Calculated properties

compound & space group & system & method & remark & result \\
\hline
O-site Cl dopant in amorphous InGaZnO (In/Ga/Zn = 3/1/1) & - & original O-site coordination: 1 Ga + 2 In at 1.83, 2.07 and 2.20 Å, respectively & HISS & a learned potential made the glass; not checked against measurements; one site in one model; includes a lasting rearrangement of the glass & reaction energy of filling the O vacancy (negative if favourable) (from ½Cl2, charge 0 when empty and +1 when filled, Fermi level at the conduction band minimum) -2.02 eV; reaction energy of filling the O vacancy (negative if favourable) (from ½Cl2, charge +2 when empty and +1 when filled, Fermi level at the conduction band minimum) -2.98 eV \\
decomposition of adsorbed Rh(CH2CHCH)(CO)2 to adsorbed Rh(CO)2 and adsorbed CH2CHCH on the Rh(100) surface & - & - & harmonic transition-state theory on optB88-vdW//rev-vdW-DF2 & the same calculation in rev-vdW-DF2 missed its lab check on barriers & log10 of the forward rate constant in s⁻¹ (200 °C) 10.9; log10 of the forward rate constant in s⁻¹ (300 °C) 11.3; log10 of the forward rate constant in s⁻¹ (400 °C) 11.6; log10 of the backward rate constant in s⁻¹ (300 °C, per site at unit coverages) 9.1 \\
O2CH⁻ formation from Mn(O2CH)2 by gas-phase DEA with loss of neutral Mn(O2CH) & - & - & CCSD(T)//ωB97X-D3(BJ) & not checked against measurements & thermochemical threshold energy at 0 K 1.53 eV \\
(001) SnF4 & - & top Sn atom (originally bonded to 6 F) carrying 4 H (the surface has 4 F fewer), 1.65 nm^2 surface supercell & r2SCAN+rVV10 & a state may be metastable & Bader charge of the Sn atom 1.90 e; total Bader charge of the ligands -1.23 e; outward displacement of the Sn atom -0.05 Å; length of the Sn atom's shortest bond to the surface 2.11 Å; number of the Sn atom's remaining bonds to the surface 2 \\
Zn2SnO4 (P4122) doped with 1.5×10^21 cm^-3 Sb on Sn sites (12.5% substitution) & - & neutral dopants in a periodic supercell, undoped r2SCAN lattice parameters & r²SCAN & the same calculation in HSE06 missed its lab check & change from spin-orbit coupling in the optical effective mass (undoped host with as many electrons in rigid bands) 0.0 % \\
a-WO3 & - & one H2 molecule & transition-state theory on rev-vdW-DF2 on r2SCAN+rVV10 geometries & not checked against measurements; a learned potential made the glass; its cells are open ones, with large voids; may be far too high, as there is hardly a barrier; uncertain by an order of magnitude or more; a real film may be far more permeable; in some cells a lower path may be missing, or the top is approximate, as no saddle converged & log10 of the permeability in mol/(m s Pa) (dilute gas, 25 °C, median over 3 cells) -11.0; log10 of the permeability in mol/(m s Pa) (dilute gas, 200 °C, median over 3 cells) -11.1; log10 of the permeability in mol/(m s Pa) (dilute gas, 400 °C, median over 3 cells) -11.0 \\
amorphous GaZnO_x (Ga/Zn = 2/1) & - & Ga atom (bonded to 4 O; 3.48 Å from the defect) at interstitial H (charge -1; as a hydroxyl; nearest metals Ga at 2.4 Å, Ga at 2.4 Å, Ga at 2.7 Å, Zn at 2.8 Å and Ga at 3.1 Å) & r²SCAN & such values missed their lab check; a learned potential made the glass; metals trap two of the electrons; includes a lasting rearrangement of the glass & quadrupole coupling C_Q of ⁷¹Ga 12.0 MHz; field-gradient asymmetry η 0.88 \\
rutile (titania) & - & Al incorporated on the Ti sublattice (AlTi), spin state with total moment 1 μB for defect charge 0 and 0 μB for defect charge -1 & HISS & depends on the cell's size; the host itself traps this carrier about as well; this method missed its lab check & transition level above valence band (0/-1) 0.88 eV; transition level below conduction band (0/-1) 3.27 eV \\
bare CoSi2(111), ending in a Si-Co-Si trilayer & - & ordered monolayer of the carboxylic acid C11H5F17O2 (R-COOH → RCOO* + ½ H2, R = 1H,1H,2H,2H-perfluorodecyl), molecules packed at 3.28 per nm², 2 to a cell & BEEF-vdW on rev-vdW-DF2 geometries & not checked against measurements & reaction energy per molecule (from the uncoated surface and the gas, negative if favourable) -1.72 eV; work function of the uncoated surface 5.37 eV \\
OH-terminated m-HfO2(-111) (terminal OH: 2.3 nm⁻², bridging OH: 2.3 nm⁻²) & - & surface O atom (bonded to 2 Hf, and to Ge of the adsorbate; 0.7 Å below the adsorbate-free surface's top heavy atom) beside reacted GeCl4 (split into Cl3Ge (on Hf and O) and Cl (on Hf)), at a coverage of 0.76/nm² & PBEsol ΔSCF on r2SCAN+rVV10 geometries & its lab check passed, but had no case like this; other products may be lower & core-level O 1s binding energy (from the vacuum level of the adsorbate-free surface, calibrated to one measured line) 535.52 eV; core-level O 1s binding-energy shift (relative to the substrate's own line) 0.17 eV \\
gallium(III) nitride & - & vacancy-Cd pair (VN–CdGa), charge +1, spin 1/2, about Cs symmetry, nucleus: Ga with 3 N at 1.89 Å, 3.24 Å from the atom with the most spin & HSE & this charge is never the stable one; the isotropic part lacks core polarization & isotropic ⁶⁹Ga hyperfine coupling a -25.9 MHz; axial ⁶⁹Ga hyperfine coupling b (A∥ = a + 2b) 19.3 MHz \\
adsorbate-free Al(111) surface & - & ordered monolayer of the thiol C11H25NS (R-SH → RS* + ½ H2, R = 11-aminoundecyl), molecules packed at 3.63 per nm², 1 to a cell & r2SCAN+rVV10 on rev-vdW-DF2 geometries & not checked against measurements & work function of the uncoated surface 4.17 eV \\
Hdmap adsorbed on Al/Cu-terminated θ-CuAl2(101) & - & Hdmap: 1-dimethylamino-2-propanol & optB88-vdW//rev-vdW-DF2 & the same calculation in rev-vdW-DF2 missed its lab check & adsorption energy (negative if bound) -1.52 eV; formation energy (against CH4(g), H2O(g), NH3(g) and H2(g)) 2.96 eV \\
SiGe (F-43m) at 6.25% Be occupancy of the Ge site (1.5×10²¹ Be atoms per cm³) & - & ordered alloy phase, periodic dopants in the neutral charge state, undoped r2SCAN lattice vectors, spin-orbit effects omitted & TASK on r2SCAN geometries & not checked against measurements & dopant scattering potential for holes (rms matrix element times cell volume, between states 0.80 Å⁻¹ apart and 0.36 eV from the band edge) 120 eV Å³ \\
amorphous oxide with a metal composition of In:Ga:Zn = 1:3:6 & - & O atom (bonded to 1 In and 2 Zn; 3.82 Å from the defect) at an O vacancy (charge 0; the missing O was bonded to 4 Zn; nearest metals Zn at 1.6 Å, Zn at 1.8 Å, Zn at 1.8 Å, Zn at 2.9 Å and Zn at 3.1 Å) & r²SCAN & such values missed their lab check; a learned potential made the glass & quadrupole coupling C_Q of ¹⁷O 5.17 MHz; field-gradient asymmetry η 0.16 \\
amorphous SiO2 with one OH group to six Si (modelled as Si36O75H6) & - & reaction Si-OH + HBr → Si-Br + H2O of one molecule with one Si-OH bond, at one 1.62 Å bond picked for a low product, with the attacked Si bonded to 4 O, and the leaving O to 1 H and 1 Si at an angle of 118° to the bond, at the transition state & r2SCAN+rVV10 & the glass is a bond-switching model & distance from the attacked Si to the leaving O 1.93 Å; distance from the attacked Si to the molecule's Br 2.43 Å; distance from the molecule's Br to the transferred H 2.25 Å; distance from the leaving O to the transferred H 0.98 Å \\
gas-phase conversion of IrH3F3 to IrH4F2 via protonolysis by H2 with release of HF & - & - & PW6B95-D3(BJ)//ωB97X-D3(BJ) & the same calculation in ωB97M-V missed its lab check on transition metals' reaction enthalpies; a species has a lower, rearranged form; strong spin-orbit coupling is left out; a species is a high-lying quartet, not what would really form & reaction enthalpy at 298 K -15.6 kJ/mol \\
atomic F adsorbed on Ru/Si-terminated CsCl-type RuSi(110) precovered with 10.3 F per nm² & - & cell cross-section 0.97 nm^2 & r2SCAN+rVV10//rev-vdW-DF2 & the same calculation in rev-vdW-DF2 missed its lab check on clean surfaces; the surface itself rearranges; the layer rearranges into a lower form than its reference; an adsorbed state may be short-lived; the search may have missed a lower arrangement of the layer; may include a further rebuilding of the surface; the layer is metastable & adsorption energy (negative if bound) -4.09 eV; change in adsorption energy from the clean surface (positive if weaker) 0.42 eV \\
clean β-Ga2O3 (010) surface after reconstruction & - & recoil ejection of Ga from the surface, single trajectory, Ga bonded to 4 O atoms of the slab and 0.29 Å lower than the highest atom, given 14.6 eV of kinetic energy along the outward normal, 1.37 nm² supercell, T = 0 K & r2SCAN molecular dynamics & - & magnetic moment within the Ga's atomic spheres (at 8.51 fs) 0.00 μB; magnetic moment within the Ga's atomic spheres (at 18 fs) 0.00 μB; magnetic moment within the Ga's atomic spheres (at 26.99 fs) 0.27 μB; magnetic moment within the Ga's atomic spheres (at 38.98 fs) 0.04 μB; magnetic moment within the Ga's atomic spheres (at 51.81 fs) 0.01 μB; magnetic moment within the Ga's atomic spheres (at 63.22 fs) 0.01 μB \\
o-HfO2(100) on a-Al2O3 & - & O atom (bonded to 2 Al at 1.67 to 1.68 Å with an angle of 159°; 2.4 Å into the amorphous Al2O3 from the interface) in a stack & HSE06 ΔSCF & atoms' shifts narrowly missed their lab check; one small model of the interface & core-level O 1s binding-energy shift (relative to the mean line inside the amorphous Al2O3) -1.19 eV \\
amorphous InZnO_x (In/Zn = 5/1) & - & Zn atom (bonded to 4 O; 2.39 Å from the defect) (the higher in coupling of 2 such) at interstitial H (charge -1; as a hydroxyl; nearest metals Zn at 2.4 Å, Zn at 2.4 Å, Zn at 2.5 Å, In at 2.5 Å and In at 3.1 Å) & r²SCAN & such values missed their lab check; a learned potential made the glass; metals trap two of the electrons, and in HSE06 such forms are almost never as stable as charge +1; includes a lasting rearrangement of the glass & quadrupole coupling C_Q of ⁶⁷Zn 35.1 MHz; field-gradient asymmetry η 0.30 \\
reaction Al(iPr-amd)(CH3)2* → Al(iPr-amd)(CH3)* + CH3* on Al-terminated Ni2Al3(10-11) & - & iPr-amd: N,N'-diisopropylacetamidinate & r2SCAN+rVV10//rev-vdW-DF2 & this method puts whole depositions too far uphill & reaction energy (each species adsorbed separately) -0.88 eV \\
gaseous Mo(iPrCp) & - & name: (isopropylcyclopentadienyl)molybdenum & binary-encounter-Bethe (BEB) theory on G0W0 levels//ωB97X-D3(BJ) & not checked against measurements & total electron-impact ionization cross section at 50 eV 28.2 Å²; total electron-impact ionization cross section at 70 eV 29.0 Å²; total electron-impact ionization cross section at 100 eV 27.7 Å²; total electron-impact ionization cross section at 200 eV 21.5 Å²; total electron-impact ionization cross section at 500 eV 12.4 Å²; total electron-impact ionization cross section at 1000 eV 7.50 Å² \\
oxo-transfer reaction Ru(CO)3 + N2O → RuO(CO)3 + N2 in the gas phase & - & - & ωB97X-D3(BJ) & - & reaction entropy at 298 K and 1 bar -5.9 J/(mol K); zero-point contribution to the reaction enthalpy -6.5 kJ/mol \\
amorphous InGaO_x (In/Ga = 1/5) & - & O atom (bonded to 1 In and 2 Ga at 1.84 to 2.20 Å), no defects, quench #5 & r²SCAN & such values missed their lab check; a learned potential made the glass & quadrupole coupling C_Q of ¹⁷O 6.30 MHz; field-gradient asymmetry η 0.47 \\
3C-carborundum & F-43m & Al-Al pair (AlSi–AlSi), lowest-energy configuration for each charge state & DD-r2SCAN & not checked against measurements & relaxation volume (charge 0) 7.3 Å³; slope of the formation energy with tensile biaxial strain in the (001) plane (charge 0, minimum over orientations) -165 meV/%; slope of the formation energy with tensile biaxial strain in the (001) plane (charge 0, maximum over orientations) -101 meV/%; slope of the formation energy with tensile strain under uniaxial stress along [110] (charge 0, minimum over orientations) -121 meV/%; slope of the formation energy with tensile strain under uniaxial stress along [110] (charge 0, maximum over orientations) 14 meV/% \\
AlP (F-43m) at 6.25% Cd occupancy of the Al site (1.5×10²¹ Cd atoms per cm³) & - & periodic neutral impurities, r2SCAN lattice of the undoped host, spin-orbit coupling neglected & LAK on r2SCAN geometries & not checked against measurements & spectral weight kept by the unfolded band (at the Fermi surface) 56 %; share of the band on Cd (at the Fermi surface) 9.3 %; share of the band on the replaced atom before doping (at the Fermi surface) 1.1 % \\
amorphous oxide with a metal composition of In:Ga:Zn = 2:3:1 & - & O atom (of a hydroxyl; neighbours Ga at 1.94 Å (which has 5 O), Zn at 2.04 Å (6 O); H at 0.981 Å; 0.98 Å from the defect) at interstitial H (charge -1; as a hydroxyl; nearest metals Ga at 2.4 Å, Zn at 2.6 Å, In at 2.8 Å, Ga at 3.0 Å and Ga at 3.1 Å) & r²SCAN & such values missed their lab check; a learned potential made the glass; metals trap two of the electrons, and in HSE06 such forms are almost never as stable as charge +1; includes a lasting rearrangement of the glass & quadrupole coupling C_Q of ¹⁷O -5.48 MHz; field-gradient asymmetry η 0.59 \\
added carbon atom in amorphous WN & - & in one cell, at the highest saddle of the easiest endless path, with nearby atoms W 1.92, N 1.94, W 1.98, W 2.14 Å away & r²SCAN & a learned potential made the glass & imaginary vibrational frequency of C in the fixed host (lowest of three modes) 261 cm⁻¹; vibrational frequency of C in the fixed host (middle of three modes) 468 cm⁻¹; vibrational frequency of C in the fixed host (highest of three modes) 925 cm⁻¹ \\
reaction [Ni(H2O)6]²⁺ + C6H18N4 ⇌ [Ni(C6H18N4)(H2O)2]²⁺ + 4 H2O in aqueous solution & - & ligand, in any protonation state: triethylenetetramine & ωB97M-V/SMD//B3LYP-D4 with 12 explicit outer waters & this method missed its lab check; the method's mean absolute error on like measurements is 2.5 log units & log10 of the binding constant at 25 °C 21.0; standard Gibbs energy of reaction at 25 °C -119.9 kJ/mol \\
tin-doped AlAs (F-43m) with a dopant concentration of 6.8×10²⁰ atoms/cm³ (3.12% of the aluminum replaced) & - & periodic neutral impurities, r2SCAN lattice of the undoped host, spin-orbit coupling neglected & TASK on r2SCAN geometries & not checked against measurements; dopant states pin the Fermi level, so the carrier count is an estimate & share of the conduction band edge on Sn 4.9 %; spin splitting of the conduction band edge (minority minus majority) 0.031 eV \\
decomposition of adsorbed Mo((CH3)3CN)2Cl2 into Mo(CH3C(CH2)(CH3)N)((CH3)3CN)Cl2* plus H* on molybdenum ((110) facet) preloaded with 11.4 Si per square nanometre & - & cell cross-section 1.75 nm^2 & RPBE//rev-vdW-DF2 & the surface itself rearranges; an adsorbed state may be short-lived; the reactant is unbound in this method, so this means little & activation barrier from the adsorbed reactant 1.80 eV \\